AlRu$_5$W$_2$B$_2$ (space group P4/mbm, #127) | r2SCAN | electric field gradient (EFG) V$_{zz}$ at tungsten nuclei: -19.9 ×10²¹ V/m² | η$_Q$(W): 0.80 | electric field gradient (EFG) V$_{zz}$ at aluminum nuclei: 0.24 ×10²¹ V/m² | η$_Q$(Al): 0.00 | magnitude of the Al quadrupole coupling constant: 0.850 MHz | max. NQR freq. (Al): 0.255 MHz
CuPdBa$_2$Sb$_2$ (space group P$\bar{6}$m2, #187) | r2SCAN+rVV10 | electric field gradient (EFG) V$_{zz}$ at barium nuclei: -4.75 ×10²¹ V/m² | η$_Q$(Ba): 0.00 | magnitude of the Ba quadrupole coupling constant: 27.1 MHz | max. NQR freq. (Ba): 13.5 MHz | electric field gradient (EFG) V$_{zz}$ at palladium nuclei: 6.61 ×10²¹ V/m² | η$_Q$(Pd): 0.00
W$_2$Ti$_4$Ge$_5$ (space group Ibam, #72) | r2SCAN | electric field gradient (EFG) V$_{zz}$ at tungsten nuclei: -24.8 ×10²¹ V/m² | η$_Q$(W): 0.77
Ca$_2$Cs$_3$I$_2$Br$_5$ (space group I4/mmm, #139) | r2SCAN+rVV10 | electric field gradient (EFG) V$_{zz}$ at calcium nuclei: 0.088 ×10²¹ V/m² | η$_Q$(Ca): 0.00 | magnitude of the Ca quadrupole coupling constant: 0.087 MHz | max. NQR freq. (Ca): 0.019 MHz | electric field gradient (EFG) V$_{zz}$ at iodine nuclei: 6.17 ×10²¹ V/m² | η$_Q$(I): 0.00
Ba4AuI2Br (space group P2/m) | r2SCAN+rVV10 | electric field gradient (EFG) V$_{zz}$ at bromine nuclei: -3.04 ×10²¹ V/m² | η$_Q$(Br): 0.19 | magnitude of the Br quadrupole coupling constant: 22.7 MHz | max. NQR freq. (Br): 11.4 MHz
MnCr$_2$MoB$_4$ (space group Pmm2, #25) | r2SCAN | electric field gradient (EFG) V$_{zz}$ at molybdenum nuclei: -2.27 ×10²¹ V/m² | η$_Q$(Mo): 0.37 | magnitude of the Mo quadrupole coupling constant: 1.21 MHz | max. NQR freq. (Mo): 0.354 MHz | electric field gradient (EFG) V$_{zz}$ at manganese nuclei: 0.88 ×10²¹ V/m² | η$_Q$(Mn): 0.03
Pd$_2$RhTa (space group P4/mmm, #123) | r2SCAN | electric field gradient (EFG) V$_{zz}$ at palladium nuclei: -7.49 ×10²¹ V/m² | η$_Q$(Pd): 0.39 | magnitude of the Pd quadrupole coupling constant: 120 MHz | max. NQR freq. (Pd): 34.9 MHz
Al$_2$Au$_4$AgMn (space group R$\bar{3}$m, #166) | r2SCAN | electric field gradient (EFG) V$_{zz}$ at aluminum nuclei: 0.06 ×10²¹ V/m² | η$_Q$(Al): 0.00 | magnitude of the Al quadrupole coupling constant: 0.209 MHz | max. NQR freq. (Al): 0.063 MHz
Ca2SnVO6 (space group P21/c) | r2SCAN+U | electric field gradient (EFG) V$_{zz}$ at vanadium nuclei: 6.57 ×10²¹ V/m² | η$_Q$(V): 0.16 | magnitude of the V quadrupole coupling constant: 8.26 MHz | max. NQR freq. (V): 1.77 MHz
SrDy2Al2O7 (space group I4/mmm) | r2SCAN | electric field gradient (EFG) V$_{zz}$ at strontium nuclei: 5.12 ×10²¹ V/m² | η$_Q$(Sr): 0.00 | magnitude of the Sr quadrupole coupling constant: 37.8 MHz | max. NQR freq. (Sr): 6.30 MHz | electric field gradient (EFG) V$_{zz}$ at aluminum nuclei: 1.61 ×10²¹ V/m² | η$_Q$(Al): 0.00
LaSrAsTe (space group R3m, #160) | r2SCAN+rVV10 | electric field gradient (EFG) V$_{zz}$ at strontium nuclei: -0.60 ×10²¹ V/m² | η$_Q$(Sr): 0.00 | magnitude of the Sr quadrupole coupling constant: 4.44 MHz | max. NQR freq. (Sr): 0.740 MHz | electric field gradient (EFG) V$_{zz}$ at lanthanum nuclei: 2.29 ×10²¹ V/m² | η$_Q$(La): 0.00
L12 GaPt$_3$ | r2SCAN | electric field gradient (EFG) V$_{zz}$ at gallium nuclei: 0.00 ×10²¹ V/m²